DFT results

SnW3Se8 (Imm2, orthorhombic)
functional: GFN1-xTB (tight binding)
remark: doubtful: it relaxed to a cell whose proportions differ from the given one's by over 8%
V/N: 19.4 Å^3/atom

RbKS (Pnma)
functional: DFT (PBEsol)
electron effective mass m*: 0.30 m_0

Y6N5F (C2/m), -2% biaxial strain in the (001) plane
functional: r2SCAN meta-GGA
electronic DOS in a window of about ±0.4 eV centered on the Fermi energy: 0.196 states/eV per atom
E(ε) − E(0): 12.68 meV per atom
mean in-plane stress (negative in compression): -6.896 GPa

Ba5Hf4O13 (I4/mmm)
functional: MACE-MPA-0 (machine-learned potential)
remark: without LO-TO splitting
top zone-centre optical mode: 716 1/cm